DFT results

Q: What does PBE0-D3(BJ)//ωB97X-D3(BJ) give for gaseous Ta(O)H (name: hydridooxotantalum) (remark: the singlet is spin-contaminated, so the true gap may differ much; a ground state's spin is unsure)?
A: The electronic energy of the singlet relative to the triplet is 0.11 eV.

Q: What does r2SCAN+rVV10 give for the band of the antisymmetric C-H stretch of CH3 bonded to N (the lower in wavenumber of 2 such; 9 modes per cell) at the reacting site after the step O-H* + Hf(NMe2)4 → O-Hf(NMe2)3* + HNMe2 on Ge(100)-(2×1) with 0.5 ML OH and 0.5 ML H (one of each on every dimer, OH all on one side of the row) (1.3 nm² supercell) (remark: not checked against measurements; this method's intensities are noisy on Si and Ge, and weak ones by twofold or more; the product may have lower forms)?
A: The infrared intensity (per cell, field normal to the surface) is 76 km/mol.

Q: What does HSE06 on r2SCAN geometries give for an O atom (bonded to 2 In and 3 Zn at 1.98 to 2.32 Å) in low-density a-InGaZnO4 model with ρ = 5.53 g·cm⁻³ (melt-quench model no. 4, without defects) (remark: such values missed their lab check; a learned potential made the glass)?
A: The quadrupole coupling C_Q of ¹⁷O is -1.61 MHz.

Q: What does ωB97M-V//r2SCAN+rVV10 give for the reaction Ca* + 2 F* + 2 Sn(acac)2(g) → Ca vacancy + Ca(acac)2(g) + 2 SnF(acac)(g) at a top Ca atom (originally bonded to 7 F) on (111) facet of CaF2 (surface unit cell of 1.52 nm²) (remark: r2SCAN+rVV10 missed its lab check on which materials etch)?
A: The overall reaction energy per atom removed is 5.03 eV.

Q: What does r2SCAN+rVV10 give for cleavage on the (0001) plane of MoS2 (P63/mmc) (2H polytype, cut between atomic planes 3.10 Å apart, with S outermost on both sides) (remark: not checked against measurements)?
A: The relaxed work of separation (both faces together, in the 1×1 cell) is 0.396 J/m², the rigid work of separation (both faces together, unrelaxed) is 0.396 J/m², the peak traction (in rigid separation) is 1.85 GPa and the opening at the peak traction is 0.64 Å.

Task: estimate the HSE06-D3//r2SCAN+rVV10 result for N,N'-di-tert-butylacetamidine adsorbed on α-cristobalite SiO2(101) with 4.9 single silanols per nm² (molecular adsorbate, areal density 0.61 nm⁻²) (remark: the same calculation in r2SCAN+rVV10 missed its lab check).
Answer: adsorption energy (negative if bound) -1.23 eV

Q: What does r2SCAN meta-GGA give for PtAl2 (Fm-3m, cubic) (CaF2-type, under uniaxial tensile stress along [111])?
A: The transverse strain (perpendicular to the load and to [1-10], at 1% tensile strain) is -0.3 %, the transverse strain (perpendicular to the load and to [1-10], at 2.5% tensile strain) is -0.9 %, the transverse strain (perpendicular to the load and to [1-10], at 5% tensile strain) is -1.7 %, the transverse strain (perpendicular to the load and to [1-10], at 7.5% tensile strain) is -2.5 %, the transverse strain (perpendicular to the load and to [1-10], at 10% tensile strain) is -3.4 % and the transverse strain (perpendicular to the load and to [1-10], at 12.5% tensile strain) is -4.3 %.

Q: What does RPBE on r2SCAN+rVV10 geometries give for a ferroelectric orthorhombic (Pca2_1) ZrO2 (001) film sandwiched between short-circuited LaO-terminated LaNiO3(001) electrodes (8 cation planes thick, cubic perovskite LaNiO3 strained to fit the film, abrupt single-domain model, polarization counted from cubic fluorite) (remark: the same calculation in HSE06 missed its lab check; the electrode is strained by up to 5.7%; an electrode reconstructed)?
A: The electron barrier (interface that the polarization points away from) is 2.49 eV, the electron barrier (interface that the polarization points toward) is 2.21 eV, the hole barrier (interface that the polarization points away from) is 1.42 eV and the hole barrier (interface that the polarization points toward) is 1.70 eV.

Q: What does DD-PBE0 give for one N atom replacing one O atom in amorphous In-Ga-Zn oxide (In:Ga:Zn atomic ratio 10:1:1) (on O site, pre-defect bond distances to Ga/In/In = 1.84/2.04/2.14 Å) (remark: a learned potential made the glass; not checked against measurements, and a related check on crystals missed; a single hole may be bound too weakly; one site in one model)?
A: The effective correlation energy U is -0.14 eV.

Task: estimate the harmonic transition-state theory on r2SCAN+rVV10//rev-vdW-DF2 result for bond scission in CCHCHCCHC* to give CHCCHCHC* and a carbon adatom on Rh(111) with a pre-existing iodine adlayer of 3.0 atoms per nm² (1.01 nm² surface supercell) (remark: the same calculation in rev-vdW-DF2 missed its lab check on clean surfaces' barriers; the slab's lower magnetic state isn't used).
Answer: log10 of the forward rate constant in s⁻¹ (200 °C) -1.2, log10 of the forward rate constant in s⁻¹ (300 °C) 1.2, log10 of the forward rate constant in s⁻¹ (400 °C) 3.0 and log10 of the backward rate constant in s⁻¹ (300 °C, per site at unit coverages) 0.0

Task: estimate the LC-ωPBE-D3(BJ)/SMD//B3LYP-D4 with no outer waters and a literature proton hydration energy result for the acid dissociation [Ta(C6H4O2)(OH)3(H2O)] ⇌ [TaO(C6H4O2)(OH)2(H2O)]⁻ + H⁺ in water (ligand, in any protonation state: catecholate) (remark: the same calculation in ωB97M-V/SMD missed its lab check; the method's mean absolute error on like measurements is 4.1 log units).
Answer: pKa at 25 °C 6.8

Task: estimate the rev-vdW-DF2 result for SiCl3F adsorbed on Si-terminated C49-TiSi2(021) (axes a < c < b) (remark: this method missed its lab check on binding energies).
Answer: harmonic free energy of adsorption at 10 Pa (200 °C) 0.87 eV, harmonic free energy of adsorption at 10 Pa (300 °C) 1.11 eV and harmonic free energy of adsorption at 10 Pa (400 °C) 1.34 eV

Task: estimate the r2SCAN+rVV10 result for Si dangling bond with two N and one O back bonds near the Si(001)/Si4O5N2 interface (1.9 Å into the amorphous Si4O5N2 from interface 1, total charge 0, reaction: Si• + HCl → Si-Cl + H) (remark: one path at one site in one model; an end point may not be fully relaxed; not checked against measurements).
Answer: energy of the initial state relative to the neutral dangling bond alone and HCl in the gas -0.55 eV, energy of the transition state relative to the neutral dangling bond alone and HCl in the gas 0.30 eV, energy of the final state relative to the neutral dangling bond alone and HCl in the gas -0.22 eV and reaction energy from separated reactants to separated products -0.08 eV

Task: estimate the HSE06 hybrid DFT result for low-temperature LaIr2Si2 (structure optimized with r2SCAN).
Answer: mean Fermi velocity 8.01 ×10⁵ m/s

Task: estimate the r2SCAN meta-GGA result for a Ga atom (bonded to 5 O; 3.28 Å from the defect) at an O vacancy holding two H (charge 0; as two H on metals; the missing O was bonded to 3 Ga; nearest metals Ga at 1.9 Å, Ga at 2.0 Å, Ga at 2.4 Å, Ga at 3.3 Å and Ga at 3.4 Å) in amorphous Ga-Zn oxide (Ga:Zn = 2:1) (remark: such values missed their lab check; a learned potential made the glass).
Answer: quadrupole coupling C_Q of ⁷¹Ga -17.2 MHz and field-gradient asymmetry η 0.42

Task: estimate the CCSD(T)//ωB97X-D3(BJ) result for dissociative electron capture by CF3CH2CH3 in the gas phase giving CF3 + C2H5⁻ (parent molecule: 1,1,1-trifluoropropane) (remark: not checked against measurements).
Answer: thermochemical threshold energy at 0 K 4.57 eV

Q: What does optB88-vdW//rev-vdW-DF2 give for the dissociation of adsorbed Ru(CH2CHCH2)2 into adsorbed Ru(CH2CHCH2)(CH2CCH2) and H on Ru(0001) (remark: this method puts whole depositions too far uphill)?
A: The reaction energy (each species adsorbed separately) is -0.32 eV.

Q: What does DD-r2SCAN give for the point defect Sr_{Ga} in GaN (ground-state structure at each charge state q) (remark: not checked against measurements)?
A: The transition level above valence band (0/-1) is 1.08 eV, the pressure coefficient of the transition level's height above the valence band (0/-1) is 1 meV/GPa and the pressure coefficient of the transition level's depth below the conduction band (0/-1) is 37 meV/GPa.

Task: estimate the r2SCAN+rVV10 result for the etch step (*Ge)2(*GeCl)SiCl + HCl(g) → (*Ge)(*GeCl)SiCl2 + *GeH (HCl breaking the Si-Ge back bond; Ge in place of three of the site's Si neighbours) on Si(100)-(2×1), with one Cl on each dimer atom (1.18 nm² cell) (remark: its k-points omit Γ, so the gap may be too wide).
Answer: highest occupied level of the slab (before the step, relative to vacuum) -6.22 eV and lowest unoccupied level of the slab (before the step, relative to vacuum) -4.70 eV

Q: What does r2SCAN meta-GGA give for the Si-S complex formed by replacing two Cu atoms with one Si and one S in Cu (Fm-3m, cubic) (pair at r = 5.24 Å, sites 5.05 Å apart in the undistorted lattice, 1 matrix atom neighbouring both, periodic cell of 108 sites)?
A: The change in the relaxation volume on pairing is -0.1 Å³, the largest displacement of a host atom is 0.07 Å, the Bader charge of Si is 0.13 e, the shortest Si-Cu distance is 2.48 Å, the displacement of Si off the lattice site is 0.04 Å and the Bader charge of S is -0.75 e.

Task: estimate the RPBE result for a germanium dangling bond backed by three germanium atoms near the interface between nitrided GeO2 and (001) germanium (0.9 Å into the Ge from interface 1, total charge 0, reaction: Ge• + H2 → Ge-H + H) (remark: one path at one site in one model; the released atom ends up bonded, not free; an end point may not be fully relaxed; not checked against measurements).
Answer: energy of the initial state relative to the neutral dangling bond alone and H2 in the gas 0.62 eV and reaction energy from separated reactants to separated products 1.86 eV

Q: What does rev-vdW-DF2 give for an ordered monolayer of the phosphonic acid C8H19O3P (R-PO(OH)2 → RPO3H* + ½ H2, R = octyl) on clean molybdenum (110) surface (remark: this kind of calculation missed its lab check)?
A: The packing density with the lowest energy per molecule (out of 3.58, 4.09 and 4.77) is 4.77 molecules/nm².

Task: estimate the ωB97M-V//ωB97X-D3(BJ) result for the gas-phase dissociation HfF4(PH3)⁺ (in loosely held pieces) → HfF4⁺ + PH3 (remark: not checked against measurements).
Answer: dissociation energy at 0 K 4.63 eV

Task: estimate the r2SCAN+rVV10//rev-vdW-DF2 result for the reaction Al(CH3CH(CH2)CH3)Br2* → AlBr2* + CH3CH(CH2)CH3* on Al-terminated Al3Ta(110) (remark: this method puts whole depositions too far uphill).
Answer: reaction energy (each species adsorbed separately) 0.62 eV

Task: estimate the ωB97M-V//ωB97X-D3(BJ) result for the gas-phase dissociative electron attachment e⁻ + ZrCpMe → ZrCp⁻ + CH3 (remark: not checked against measurements; spin-contaminated).
Answer: thermochemical threshold energy at 0 K 2.46 eV

Task: estimate the HSE06 hybrid DFT result for the point defect Os_{Hf} in monoclinic HfO2 (P21/c, monoclinic) (total spin moment of 1 μB in the -3 charge state and 0 μB in the -4 charge state, with a metastable structure in the -3 charge state) (remark: one charge is never the lowest (negative U); such energies were too low in their lab check).
Answer: vertical emission energy if radiative (electron capture at charge -3) 0.47 eV and vertical photoionization energy (electron release from charge -4) 2.35 eV

Task: estimate the scalar-relativistic CCSD(T) result for a neutral Ne atom interacting with a neutral Hf atom in vacuum (collision: head-on, energy: CM frame, electronic state: lowest found) (remark: not checked against measurements).
Answer: distance of closest approach (at 1000 eV) 0.507 Å and distance of closest approach (at 3000 eV) 0.3474 Å

Task: estimate the optB88-vdW//r2SCAN+rVV10 result for the reaction MoO2Cl2 → MoO2Cl* + Cl* at a full inhibitor layer of butylamine (bound by BuNH2 → C4H10N* + ½ H2; 5.6 per nm²) on TiN(100) (clean surface) (1.78 nm² surface unit cell) (remark: not checked against measurements; from a constrained structure, not a true saddle; the inhibitors move aside, over an unknown barrier; the top may be a constrained point on the way into the layer).
Answer: transition-state energy (relative to the separated reactants) -0.14 eV and shift of the transition-state energy by the inhibitor (inhibited less uninhibited surface, each at its best site) 3.34 eV

Task: estimate the B2GP-PLYP-D3(BJ)//ωB97X-D3(BJ) result for the gas-phase dissociative ionization e⁻ + ScH(NHMe)2 → ScH(NHMe)⁺ + NHMe + 2 e⁻ (remark: not checked against measurements).
Answer: thermochemical threshold energy at 0 K 10.12 eV

Task: estimate the binary-encounter-Bethe (BEB) theory on Hartree-Fock orbitals with an ωB97M-V threshold result for gaseous GeMe3(StBu) (name: (tert-butanethiolato)trimethylgermane) (remark: not checked against measurements).
Answer: total electron-impact ionization cross section at 70 eV 26.4 Å², total electron-impact ionization cross section at 100 eV 25.4 Å², total electron-impact ionization cross section at 200 eV 19.7 Å², total electron-impact ionization cross section at 500 eV 11.3 Å² and total electron-impact ionization cross section at 1000 eV 6.81 Å²

Q: What does r2SCAN meta-GGA give for an O atom (bonded to 2 In and 2 Zn; 3.18 Å from the defect) at an O vacancy holding one H (charge -1; as H on metal; the missing O was bonded to 2 In and 2 Ga; nearest metals In at 1.5 Å, Zn at 1.7 Å, In at 2.3 Å, Ga at 2.8 Å and Ga at 3.7 Å) in amorphous In-Ga-Zn oxide (In:Ga:Zn = 4:2:3) (remark: such values missed their lab check; a learned potential made the glass; metals trap two of the electrons, and in HSE06 such forms are almost never as stable as charge +1)?
A: The quadrupole coupling C_Q of ¹⁷O is 1.15 MHz and the field-gradient asymmetry η is 0.45.

Task: estimate the r2SCAN+rVV10//rev-vdW-DF2 result for Co(cyclo[C(CHCH3)CHCHCHCH]) adsorbed on Co(0001) (remark: the same calculation in rev-vdW-DF2 missed its lab check).
Answer: formation energy (against Co(s), CH4(g) and H2(g)) 7.62 eV